First-principles data

- orthorhombic YGe(111)/cubic lithium fluoride (100) stack: r2SCAN+rVV10 with HSE06 band edges (remark: this method failed a lab check: a barrier's change between two metals on one substrate) Schottky barrier height for electrons 4.60 eV, Schottky barrier height for holes 7.25 eV
- junction between In0.0625Al0.4375Ga0.5As0.6875Sb0.3125 and In0.4375Al0.5625As, coherently strained to (110)-oriented InP: HSE06+SOC conduction band offset E_c(second layer) − E_c(first layer) -0.131 eV, valence band offset E_v(first layer) − E_v(second layer) 0.419 eV, computed band gap of the first layer 1.210 eV, computed band gap of the second layer 1.497 eV